Simulation summary

1. TiZr3SeTe7 (Pm): r2SCAN+D3(BJ) formation energy -1.05 eV atom⁻¹